Calculated properties

We ran DD-RSH-CAM on the point defect Sn_{Te} in rhombohedral Bi2Te3 (6c site, 3 Bi and 2 Te neighbors at an average distance of 3.36 Å) (remark: a further charge may be stable; a charge may not be stable; this method missed its lab check) and found that its highest stable charge is 0.00 e.
When an O atom (neighbours Ga at 1.83 Å (which has 3 O), Ga at 1.86 Å (5 O), Zn at 1.99 Å (5 O); 2.77 Å from the defect) at an O vacancy with one H 2.5 Å away (charge 0; as H on metal; the missing O was bonded to 1 Ga and 2 Zn; the metals nearest to the vacant site are Ga at 1.7 Å, Zn at 1.8 Å, Zn at 2.2 Å, Ga at 3.5 Å and Zn at 3.6 Å) in low-density amorphous structure of InGaZnO4 at 5.24 grams per cubic centimetre is calculated with LAK on r2SCAN geometries (remark: a learned potential made the glass; this form is never the stable one in HSE06), the net s spin on the atom (in its PAW sphere) is 0.005 electrons and the net p spin on the atom (in its PAW sphere) is 0.065 electrons.